Calculated properties

## Na on Ge(001)
r2SCAN with HSE06 band edges results
E$_{c}$ − E$_{F}$ at the interface: 0.477 eV
E$_{F}$ − E$_{v}$ at the interface: 0.175 eV

## rhombohedral Ga$_{3}$PO$_{7}$(11-20) with a cubic TaN(100) overlayer
r2SCAN+rVV10 with HSE06 band edges results
remark: this method failed a lab check: a barrier's change between two metals on one substrate
E$_{c}$ − E$_{F}$ at the interface: 0.904 eV
E$_{F}$ − E$_{v}$ at the interface: 4.56 eV